DFT results

IrCo2 (space group Fd-3m) by PBEsol -> bulk modulus K 273 GPa
InGa3PAs2Sb (space group P1) by PET-OMAD-S (machine-learned potential) -> volume per atom 24.6 Å3/atom
monoclinic HfMoPtS$_6$ (space group Cm) by rVV10 -> bulk modulus K 43 GPa
rhombohedral Ge$_2$Mg$_2$Si (space group R3m) by PET-OMAD-S (machine-learned potential) -> volume per atom 24.3 Å3/atom
orthorhombic GaNb$_2$Sn$_3$ (space group Fdd2) by PBEsol -> calculated band gap 0.00 eV
TaW5Mo4 (space group P4/mmm) by EAM (force field) -> lowest Γ-point phonon frequency excluding acoustic modes (imaginary reported as negative) 57.56 1/cm
monoclinic PtRh$_6$ (space group C2/m), +1.6% uniaxial strain along [010] by HSE06 -> calculated band gap 0.00 eV
hexagonal BiK$_4$Na$_2$P (space group P$\bar{6}$m2) by PET-MAD-S 1.6 (machine-learned potential) -> bulk modulus K 15 GPa